crystal & symmetry & system & functional & DOS near E$_{F}$ (about ±0.4 eV) [states/eV per atom] \\
\hline
Sr2Ag3ZnAl4 & C222 & Cd substituting for Ag (4-fold site), 1 in 9 & HSE06 & 0.386 \\